DFT results

Task: estimate the GGA-PBEsol result for ScTaInC (P6_3mc, hexagonal) (+1.6% equibiaxial strain in (0001), other strain components zero).
Answer: mean distance to the nearest neighbour 2.423 Å, shortest distance from C to its first shell of neighbours 2.179 Å and longest distance from C to its first shell of neighbours 2.275 Å

Q: What does r²SCAN give for Sn3P2 (Pn-3m) (on the lattice of Zn3P2)?
A: The mean distance to the nearest neighbour is 2.445 Å and the mean distance from the Sn site to its 4 nearest neighbours is 2.445 Å.

Q: What does r²SCAN give for W2TiTaO8 (Cm) (on the lattice of W2TiVO8)?
A: The mean distance to the nearest neighbour is 1.927 Å and the mean distance from the Ta site to its 6 nearest neighbours is 1.998 Å.

Q: What does GGA-PBEsol give for a sheet of PtSe2 (+2% uniaxial strain in its plane, at right angles to a shortest lattice vector)?
A: The mean distance to the nearest neighbour is 2.500 Å, the height between the outermost atoms is 2.563 Å, the shortest distance from Pt to its first shell of neighbours is 2.500 Å, the longest distance from Pt to its first shell of neighbours is 2.513 Å and the transverse strain in the plane is -0.545 %.

Q: What does GGA-PBEsol give for manganomanganic oxide (I4_1/amd, tetragonal) (+2% equibiaxial strain in (100), other strain components zero) (remark: not the ground state)?
A: The mean distance to the nearest neighbour is 1.952 Å, the shortest distance from O to its first shell of neighbours is 1.935 Å and the longest distance from O to its first shell of neighbours is 2.037 Å.

Q: What does GGA-PBEsol give for ordered Cd0.8Zn0.2O (R-3m, rhombohedral) (+1.6% equibiaxial strain in (0001), other strain components zero)?
A: The mean distance to the nearest neighbour is 2.320 Å, the shortest distance from Zn to its first shell of neighbours is 2.222 Å and the longest distance from Zn to its first shell of neighbours is 2.222 Å.

Q: What does GGA-PBEsol give for CaNi2O4 (I4_1/a, tetragonal) (+3.6% equibiaxial strain in (001), other strain components zero)?
A: The mean distance to the nearest neighbour is 1.914 Å, the shortest distance from Ca to its first shell of neighbours is 2.496 Å and the longest distance from Ca to its first shell of neighbours is 2.500 Å.

Q: What does GGA-PBEsol give for TlGaBi2 (P4/mmm, tetragonal) (+1.6% uniaxial deformation along [100], cell otherwise fixed)?
A: The mean distance to the nearest neighbour is 3.360 Å, the shortest distance from Bi to its first shell of neighbours is 3.360 Å and the longest distance from Bi to its first shell of neighbours is 3.462 Å.

Q: What does r²SCAN give for tungstia (P-42_1m, tetragonal) (+1.5% uniaxial deformation along [110], cell otherwise fixed)?
A: The mean distance to the nearest neighbour is 1.784 Å, the shortest distance from W to its first shell of neighbours is 1.764 Å and the longest distance from W to its first shell of neighbours is 2.151 Å.

Q: What does GGA-PBE give for an ultrathin sheet of ordered W0.5Mo0.5Se2 (biaxially strained in plane by +1.6%)?
A: The mean distance to the nearest neighbour is 2.554 Å, the height between the outermost atoms is 3.312 Å, the shortest distance from Mo to its first shell of neighbours is 2.554 Å and the longest distance from Mo to its first shell of neighbours is 2.560 Å.

Task: estimate the rev-vdW-DF2 result for HfMoTe4 (P-6m2, hexagonal) (constrained to the TiMoTe4 lattice).
Answer: mean distance to the nearest neighbour 2.797 Å and mean distance from the Hf site to its 6 nearest neighbours 2.850 Å

Task: estimate the GGA-PBE result for GaAl2PAs2 (I-4m2) (+3% biaxial strain in the (001) plane, other dimensions held).
Answer: mean distance to the nearest neighbour 2.489 Å, shortest distance from Ga to its first shell of neighbours 2.528 Å and longest distance from Ga to its first shell of neighbours 2.528 Å

Q: What does GGA-PBEsol give for ordered Ge1.5Si1.5N4 (Cc, monoclinic) (+1.5% [010]/[001] shear strain)?
A: The mean distance to the nearest neighbour is 1.769 Å, the shortest distance from Si to its first shell of neighbours is 1.737 Å and the longest distance from Si to its first shell of neighbours is 1.786 Å.

Q: What does GGA-PBEsol give for Al2NiAg (R3m, rhombohedral) (constrained to the Co2NiAg lattice)?
A: The mean distance to the nearest neighbour is 2.461 Å and the mean distance from the Al site to its 12 nearest neighbours is 2.583 Å.

Task: estimate the GGA-PBE result for lanthanum yttriate (P3m1, trigonal) (+2.4% equibiaxial strain in (0001), other strain components zero).
Answer: mean distance to the nearest neighbour 2.350 Å, shortest distance from Y to its first shell of neighbours 2.214 Å and longest distance from Y to its first shell of neighbours 2.289 Å

Task: estimate the r²SCAN result for B19 WIr (+2.25% [001]/[010] shear strain).
Answer: mean distance to the nearest neighbour 2.722 Å, shortest distance from W to its first shell of neighbours 2.722 Å and longest distance from W to its first shell of neighbours 2.834 Å

Q: What does GGA-PBE give for ordered Mg0.5Cd0.5SnO3 (R3, rhombohedral) (+1.5% equibiaxial strain in (11-20), other strain components zero)?
A: The mean distance to the nearest neighbour is 2.107 Å, the shortest distance from Mg to its first shell of neighbours is 2.118 Å and the longest distance from Mg to its first shell of neighbours is 2.291 Å.

Task: estimate the GGA-PBE result for a sheet of Ga2S3.
Answer: mean distance to the nearest neighbour 2.422 Å, height between the outermost atoms 5.726 Å, lattice constant a 3.566 Å and mean distance from the Ga site to its 6 nearest neighbours 2.518 Å

Q: What does GGA-PBEsol give for Sr2TiTaO6 (P4/mmm, tetragonal) (+1.5% equibiaxial strain in (001), other strain components zero)?
A: The mean distance to the nearest neighbour is 2.142 Å, the shortest distance from O to its first shell of neighbours is 1.984 Å and the longest distance from O to its first shell of neighbours is 2.013 Å.

Task: estimate the LDA result for InGaP2 (P3m1) (+1.6% uniaxial strain along [0001], other dimensions held).
Answer: mean distance to the nearest neighbour 2.417 Å, shortest distance from P to its first shell of neighbours 2.360 Å and longest distance from P to its first shell of neighbours 2.553 Å

Q: What does GGA-PBE give for BaNiSnTe4 (I-4, tetragonal) (+1.5% equibiaxial strain in (001), other strain components zero)?
A: The mean distance to the nearest neighbour is 2.768 Å, the shortest distance from Ni to its first shell of neighbours is 2.576 Å and the longest distance from Ni to its first shell of neighbours is 2.722 Å.

Task: estimate the GGA-PBEsol result for CoCuSn8 (C222, orthorhombic) (constrained to the CoAuSn8 lattice).
Answer: mean distance to the nearest neighbour 2.695 Å and mean distance from the Cu site to its 8 nearest neighbours 2.802 Å

Task: estimate the GGA-PBEsol result for WMo2Si6 (C222, orthorhombic) (+1% equibiaxial strain in (010), other strain components zero).
Answer: mean distance to the nearest neighbour 2.574 Å, shortest distance from Si to its first shell of neighbours 2.563 Å and longest distance from Si to its first shell of neighbours 2.691 Å

Task: estimate the GGA-PBEsol result for MgTe3 (P-42_1m, tetragonal) (-3% equibiaxial strain in (001), other strain components zero).
Answer: mean distance to the nearest neighbour 2.805 Å, shortest distance from Mg to its first shell of neighbours 2.786 Å and longest distance from Mg to its first shell of neighbours 2.786 Å